Simulation summary

* Ga2NiV (No. 123): DFT-LDA average DOS within approximately ±0.2 eV of the Fermi level 0.509 states/eV per atom, mean carrier speed at the Fermi energy 3.586 10⁵ m/s